According to r2SCAN, Cr2NiRu in P4/mmm, no. 123 has a colour parameter L* of 84, a color coordinate a* of -2, a b* value of 1 and a CIELAB chroma of 2.